hafnon (hafnium silicate), Ti-P pair (Ti$_\text{Hf}$–P$_\text{Si}$), charge -2, spin 1/2, about C1 symmetry, nucleus: O with 1 Si at 1.62 Å, 1 Ti at 2.11 Å and 1 Hf at 2.21 Å, 2.11 Å from the atom with the most spin
functional: PBEsol on HSE06 geometries
remark: the sign means little, as η is near 1
quadrupole coupling eQVzz/h of ¹⁷O: 2.50 MHz

decomposition of Si$_3$H$_8$* to SiH$_3$SiH$_2$SiH$_2$* + H* over silicon-terminated TaSi$_2$(10-12) with preadsorbed iodine (6.5 atoms/nm²), simulation cell of 1.53 nm² in the surface plane
functional: rev-vdW-DF2
remark: this method missed its lab check on clean surfaces' barriers; the surface itself rearranges; an adsorbed state may be short-lived; the search may have missed a lower arrangement of the layer; the barrier may be far too high, as the top wasn't joined to the reactant; no saddle, as the path falls straight to the products; further bonds break past the saddle
energy of the proposed path's top above the separately adsorbed products: 1.03 eV

amorphous In-Zn oxide (In:Zn = 5:1), O atom (neighbours In at 2.19 Å (which has 5 O), In at 2.22 Å (5 O), In at 2.23 Å (5 O), In at 2.44 Å (6 O)), defect-free, quenched sample 4, 1 eV broadening, energy scale calibrated to ZnO's measured peak
functional: r2SCAN with a full core hole
remark: such values missed their lab check; a learned potential made the glass
onset of the O K-edge absorption (where the cross-section reaches 0.25 Mb): 531.51 eV
centroid of the O K-edge absorption (over 528 to 548 eV): 537.73 eV
peak energy of the O K-edge absorption (the only peak): 534.0 eV

aqueous cleavage of the Si-O bond of Si-OH at a bridgehead of the cage Si(OSiH2O)3SiH (a cluster model of SiO2) by OH⁻, 3 additional explicit H₂O, etchant at 1 mol L⁻¹, associative reaction path
functional: PBE0-D3(BJ)/SMD//B3LYP-D4
remark: this method missed its lab check
Gibbs energy of the reactant complex relative to the separated reactants (25 °C): -15.4 kJ/mol
Gibbs energy of the first transition state relative to the separated reactants (Si-O forms and H transfer, 25 °C): 51.4 kJ/mol
Gibbs energy of the intermediate relative to the separated reactants (adduct, 25 °C): 9.7 kJ/mol
Gibbs energy of the second transition state relative to the separated reactants (Si-O breaks, 25 °C): 56.3 kJ/mol
Gibbs energy of the product complex relative to the separated reactants (25 °C): -16.1 kJ/mol

dissociation of adsorbed HCOOH into adsorbed HCO and OH on Rh(111) with 1.3 cyclopentadienyl (Cp) per nm² already adsorbed, simulation cell of 1.57 nm² in the surface plane
functional: RPBE//rev-vdW-DF2
remark: any barrier to entering the layer is left out
energy of the transition state relative to the gas-phase reactant: 0.66 eV

sixth transition state in the aqueous cleavage of the Si-N bond of Si(NH2)2(OH)-N(SiH3)2 (a cluster model of silicon nitride) by two HF, 3 further explicit waters, etchant at 1 mol/L, its parts already together, associative path; at this point: Si-N breaks
functional: B3LYP-D4/C-PCM
Si-N distance (bond to the leaving group): 2.656 Å
magnitude of the imaginary frequency: 68 cm-1

β-phase Si$_3$N$_4$(0001) with F at 6.0 per nm² and NH at 6.0 per nm², one impact of a neutral 25 eV Ar atom, θ = 0° from the surface normal, impact parameter b = 0.15 Å (H, height 0.7 Å) and 0.52 Å (N, depth 0.2 Å), T$_{slab}$ = 0 K, depth = 0 at the topmost host atom, negative above
functional: r2SCAN molecular dynamics
remark: one trajectory, not a mean
gain in potential energy (at 40.6 fs): 15.01 eV
gain in potential energy (at 74 fs): 17.27 eV
gain in potential energy (at 102.5 fs): 14.88 eV
gain in potential energy (at 123.4 fs): 12.17 eV
gain in potential energy (at 161 fs): 9.61 eV
gain in potential energy (at 178.7 fs): 8.97 eV

reaction GeH$_4$(g) + Si$_2$Cl$_6$(g) → GeH$_3$SiCl$_3$(g) + SiHCl$_3$(g)
functional: CCSD(T)//ωB97X-D3(BJ)
remark: not checked against measurements; its basis overbinds saddles with such heavy atoms, so the barrier is probably too low
activation enthalpy at 298 K (from separated reactants, singlet path): 282.3 kJ/mol

a-Si$_2$N$_2$O, reaction Si-N + HCl → Si-Cl + H-N of one molecule with one Si-N bond, at one 1.73 Å bond picked for a low transition state, with the attacked Si bonded to 1 O and 3 N, and the leaving N to 3 Si at angles of 93° and 156° to the bond, in the product
functional: r2SCAN+rVV10
remark: a learned potential made the glass; the attacked bond doesn't fully break
Bader charge of the attacked Si: 3.08 e
Bader charge of the leaving N: -2.05 e
Bader charge of the molecule's Cl: -0.78 e
Bader charge of the transferred H: 0.48 e

amorphous In-Ga-O with In:Ga = 1:5, Ga atom (bonded to 4 O at 1.79 to 1.91 Å) (the lower in coupling of 2 such), defect-free, melt-quenched sample 3
functional: LAK on r2SCAN geometries
remark: such values missed their lab check; a learned potential made the glass
quadrupole coupling C_Q of ⁷¹Ga: -14.3 MHz

wurtzite gallium nitride, Mg-on-Ga substitution (Mg$_\text{Ga}$), charge -1, C3v symmetry, local vibrational mode: the highest of 2, 2-fold degenerate, in a phonon gap
functional: r²SCAN
share of the mode's kinetic energy (on an N 2.03 Å from the defect's Mg, the highest in share of 3 such): 0.02
share of the mode's kinetic energy (on an N 2.03 Å from the defect's Mg, the 2nd highest in share of 3 such): 0.02
share of the mode's kinetic energy (on an N 2.03 Å from the defect's Mg, the 3rd highest in share of 3 such): 0.02

reaction Ru(PhEt)* + O* → Ru* + cyclo[C(CH2CH3)CH(O)CHCHCHCH]* on Ru(10-11), PhEt: ethylbenzene
functional: rev-vdW-DF2
remark: this method missed its lab check; the saddle is only one stage's, and another may be higher; DFT didn't follow the whole path
activation barrier from the separately adsorbed reactants: 2.41 eV

rupture of the Si–N linkage of Si(OH)$_3$–N(SiH$_3$)$_2$ (a molecular model of silicon nitride) by HF and H$_3$O⁺ acting together in water, associative mechanism, 3 additional explicit waters, preformed etchant complex at 1 mol/L
functional: PBE0-D3(BJ)/SMD//B3LYP-D4
remark: this method missed its lab check
Gibbs energy of the reactant complex relative to the separated reactants (25 °C): 13.2 kJ/mol

wurtzite aluminum nitride [P6$_3$mc, hexagonal], Y-Li pair (Y$_\text{Al}$–Li$_\text{Al}$), charge -1, spin 1/2, about Cs symmetry, nucleus: Y with 5 N at 2.15 to 2.70 Å, part of the defect, 2.16 Å from the atom with the most spin
functional: PBEsol on HSE06 geometries
remark: the isotropic part lacks core polarization
isotropic ⁸⁹Y hyperfine coupling a: -0.26 MHz
axial ⁸⁹Y hyperfine coupling b (A∥ = a + 2b): -5.06 MHz

bare tetragonal SrTiO3(001), SrO-ended, ordered monolayer of the carboxylic acid C5H10O2 (R-COOH → RCOO* + H*, R = butyl, H* on a surface anion), areal density 3.3 nm⁻², 1-molecule supercell
functional: rev-vdW-DF2
remark: this kind of calculation missed its lab check; such changes were mostly too negative
change in work function on coating (the step in the vacuum level, with no band bending): 1.51 eV

β-gallium oxide [C2/m, monoclinic], C-on-O substitution (C$_\text{O}$), defect charge -1, S = 1/2, O position (3 × Ga, d$_{avg}$ = 1.87 Å), ~Cs point symmetry
functional: r2SCAN on HSE06 geometries
net spin on all the C atoms: 0.81 electrons
net spin on all the Ga atoms: 0.03 electrons
net spin on all the O atoms: 0.16 electrons